DFT results

Within PBEsol+D3(BJ), Cs4KCuBi2 [#166] is found to have a Cs5CuBi2–K5CuBi2 mixing energy (R-3m endmembers as reference) of 36.15 meV per atom.